DFT results

DFT (r2SCAN) predicts that neutral V_Sb (site 2 of 7) in Zr₄GeSb₇ (Pm) (24-atom supercell) has an average outward displacement of the defect's nearest neighbors of 0.025 angstrom and a greatest distance moved by any host atom of 0.134 angstrom.

DFT-PBEsol gives S_B in lutetium nickel borocarbide (I4/mmm) (substitution level 1/10) a density of electronic states g(E) within roughly 0.4 eV on either side of the Fermi level of 0.409 states/eV per atom.

DFT-PBE gives Hf2ZrC3 (P-3m1) a density of electronic states g(E) within roughly 0.4 eV on either side of the Fermi level of 0.142 states/eV per atom.

SevenNet-0 (machine-learned potential) gives Zn_Si (next to 4 Co) in NiCo₂Si₆ (P3̄m1) (substitution level 1/24) a substitution energy of 0.41 eV.

DFT (r2SCAN) predicts that NiPdGeSi(001) surface (P2₁) (film 16.7 angstroms in thickness) has an average nearest-neighbor distance ⟨dNN⟩ of 2.359 angstrom, a film thickness measured between the outermost atomic centers of 15.70 angstrom and a minimum interatomic distance of 2.254 angstrom.

PW91 gives MnTi₃O₈ (P6₃mc) a computed maximum bandgap in the neighbourhood of the Fermi energy of 1.817 eV and a computed energy gap between occupied and unoccupied states of 1.817 eV.

DFT-PBE gives In₂Sr(101̄1) surface (P6₃/mmc) (film 7.6 angstroms in thickness) a computed energy gap of 0.00 eV.

PET-OMat-S (machine-learned potential) gives N_C (next to 3 Nb and 1 Si) in NbSiC₂ (R3m) (substitution level 1/14) a substitution energy of -1.94 eV.

rev-vdW-DF2 predicts that Pb₃GeSe₄ (I4/mmm) has an E_f of -0.46 eV/atom.

DFT-PBEsol predicts that N_O (4-fold site) in Al₃InO₆ (R3) (with 16.7% nitrogen) has a computed maximum bandgap in the neighbourhood of the Fermi energy of 2.162 eV and a computed energy gap between occupied and unoccupied states of 0.190 eV.

PET-OMat-S (machine-learned potential) gives L21 AlAu₂Mn(110) surface (film 4.5 angstroms in thickness) a surface energy γ of 0.88 J m-2.

DFT (r2SCAN) gives SiGe(100) surface (Ama2) (film thickness: 9.8 Å, termination: H) a slab thickness between the outermost non-H nuclei of 7.933 angstrom and a smallest separation between two non-hydrogen atoms of 2.346 angstrom.

DFT-PBE predicts that Cl_S (site 1 of 2) in In₂Cu₂S₃Se (C2) (substitution level 1/12) has a computed energy gap between occupied and unoccupied states of 0.000 eV.

DFT-PBE predicts that Ag₃Li(0001) surface (P6₃/mmc) (film 11.7 angstroms in thickness) has an electronic density of states at the Fermi level N(EF) of 0.374 states/eV per atom.

MACE-MPA-0 (machine-learned potential) gives neutral V_Si (site 1 of 2) in ZrHfSi₂O₈ (I4̄m2) (36-atom cell, chemical potentials of the pure elements) a formation enthalpy of 14.39 eV.

DFT-PBEsol predicts that magnesium germanium nitride(112̄0) surface (P3m1) (film 6.4 angstroms in thickness) has an electron affinity of 3.97 eV.

DFT (r2SCAN) gives HgCd₂S₂Se(010) surface (Cm) (film 8.3 angstroms in thickness) an average nearest-neighbor distance ⟨dNN⟩ of 2.508 angstrom, a film thickness measured between the outermost atomic centers of 6.907 angstrom and a minimum interatomic distance of 2.467 angstrom.

CHGNet 0.3.0 (machine-learned potential) gives AlRu₂Nb(110) surface (P4/mmm) (film 6.5 angstroms in thickness) a surface energy γ of 1.28 J m-2.

PET-OMat-S (machine-learned potential) predicts that SnPb₄S₅(112̄0) surface (R3̄m) (film 6.3 angstroms in thickness) has a surface energy γ of 0.48 J m-2.

AM05 predicts that neutral V_Si (site 3 of 6) in Si₂CGe (P3m1) (36-atom supercell) has a density of electronic states g(E) within roughly 0.4 eV on either side of the Fermi level of 0.205 states/eV per atom.

DFT-PBEsol gives cubic cadmium fluoride a hole conductivity effective mass (directional harmonic mean) of 2.739 m_e.

DFT (LDA) predicts that BiNi₂Y₂Sb(112̄0) surface (R3m) (film 8.9 angstroms in thickness) has a computed minimum direct band gap of 0.150 eV.

DFT-PBEsol gives E-phase NiTiSi(100) surface (film 12.2 angstroms in thickness) an average nearest-neighbor distance ⟨dNN⟩ of 2.360 angstrom, a film thickness measured between the outermost atomic centers of 11.84 angstrom and a minimum interatomic distance of 2.215 angstrom.

SevenNet-l3i5 (machine-learned potential) predicts that Hf₂SnGeO₈ (P2) has a polycrystalline shear modulus in the Voigt-Reuss-Hill approximation of 71.36 GPa, a VRH-averaged elastic modulus E of 188.9 GPa, a highest Gamma-point phonon wavenumber of the calculated cell of 748.7 cm-1, a ΔH_mix relative to SnGe₃O₈ (P2) and SnHf₃O₈ (P2) of 15.28 meV per atom, a polycrystalline Poisson's ratio ν (Hill average) of 0.324 and a longitudinal acoustic velocity (polycrystalline average) of 5.833 km/s.